Computed values

We ran r²SCAN on ScTiN2 [R-3m] (species: O2) and found that its energy released on O₂ uptake is 7.80 eV per molecule and its O₂ mass uptake (step 1) is 2.6 %.
We ran r²SCAN on Mn₂FeSn₃ [#65] (species: O2) and found that its energy released on O₂ uptake is 7.44 eV per molecule and its O₂ mass uptake (step 1) is 6.1 %.
We ran r²SCAN on ZrSi2-type HfGe₂ (species: O2) and found that its energy released on O₂ uptake is 9.97 eV per molecule and its O₂ mass uptake (step 1) is 9.9 %.
When Hf₂FeAl₃ [#166] (species: O2) is calculated with r²SCAN, the energy released on O₂ uptake is 10.75 eV per molecule and the O₂ mass uptake (step 1) is 5.4 %.
When Ti₈C₂N₃ [#12] (species: O2) is calculated with r²SCAN, the energy released on O₂ uptake is 10.70 eV per molecule and the O₂ mass uptake (step 1) is 2.3 %.
When MnCo4Ga5 [P4/mmm] (species: O2) is calculated with r²SCAN, the energy released on O₂ uptake is 6.89 eV per molecule and the O₂ mass uptake (step 1) is 1.3 %.